Simulation summary

| compound | space group | case | functional | specific surface energy [J m-2] |
|---|---|---|---|---|
| Ag2Te4O11 | P-1, #2 | (010) surface, terminated by 2 O over O | r2SCAN | 0.7 |
| V2AlC MAX phase | P63/mmc | (10-10) surface, ending in Al (out of V2Al) over 2 V (out of V2Al) and 2 C | r2SCAN | 2.3 |
| CuPdBa6 | P-31c, #163 | (10-10) surface, terminated by Ba4Cu over Ba4Pd2 | r2SCAN | 0.4 |
| BiLa3O7 | Cmcm, #63 | (110) surface, terminated by a half-occupied layer of La2Bi2 over 3 O | r2SCAN | 1.1 |
| PbZr2C MAX phase | - | (10-10) surface, terminated by Pb (out of Zr2Pb) over 2 Zr (out of Zr2Pb) and 2 C | r2SCAN | 1.5 |
| NbBr4 | C2/m | (001) surface, ending in 2 Br over Br | r²SCAN+rVV10 | 0.1 |
| IrInO4 | P21/c, #14 | (001) surface, terminated by O over O and InIr | r2SCAN | 1.5 |
| BiAuPd2 | Fm-3m, #225 | (110) surface, terminated by BiAuPd2 over BiAuPd2 | r2SCAN | 0.8 |
| MgCuLaS3 | P21/m, #11 | (101) surface, terminated by S over Mg | r2SCAN | 0.8 |
| Ni8N | Fm-3m, #225 | (111) surface, terminated by a half-occupied layer of N over 4 Ni | r2SCAN | 1.9 |
| Ba10P6O24S | P-3, #147 | (0001) surface, terminated by Ba over 3 O | r2SCAN | 0.5 |
| TaW | P4/nmm | (100) surface, ending in half a plane of TaW over TaW | r2SCAN | 3.7 |
| ordered Ga0.5Al0.5P | I-42d, #122 | (101) surface, terminated by a half-occupied layer of P over Ga, P and Al | r2SCAN | 1.3 |
| L-antimony(III) oxyfluoride | - | (101) surface, terminated by F over Sb | r²SCAN+rVV10 | 0.2 |
| strontium thiogallate (SrGa2S4) | Cccm, #66 | (011) surface, terminated by 2 S over Ga | r2SCAN | 0.3 |
| CuIrCo2Zr8 | C222, #21 | (010) surface, terminated by a half-occupied layer of Zr over 2 Zr | r2SCAN | 1.8 |
| GaMg4Sr | Cmcm, #63 | (112) surface, terminated by Mg over Ga | r2SCAN | 0.7 |
| AlBa3O5 | I4/mcm, #140 | (001) surface, terminated by a half-occupied layer of Ba2O over 2 O | r2SCAN | 1.1 |
| Sn4AuRh2 | R-3m, #166 | (10-11) surface, terminated by Sn over Sn and Rh | r2SCAN | 0.9 |
| PdY2 | Pnma, #62 | (001) surface, terminated by Y over YPd | r2SCAN | 1.1 |
| NiCsI3 | P63/mmc, #194 | (11-20) surface, terminated by a half-occupied layer of CsNiI over I | r²SCAN+U+rVV10 | 0.3 |
| kyanite (Al2SiO5) | P-1, #2 | (010) surface, terminated by Al2O4 over AlSi2O4 | r2SCAN | 1.3 |
| Ba2YbB2O6Cl | P21/m, #11 | (001) surface, terminated by Ba over Cl | r2SCAN | 0.4 |
| Al2FeMn | Pmmm, #47 | (110) surface, terminated by Al2FeMn over Al2FeMn | r2SCAN | 1.8 |